DFT results

Formula; Symmetry; Functional; Remark; Mean Ba-site bond distance (CN = 6) [Å]
BaP4; P21/c; HSE06; -; 3.309
ordered BaS0.8Se0.2; C2/m; r2SCAN; -; 3.235
barium hexafluorosilicate; Fm-3m; PBEsol; doubtful; 2.555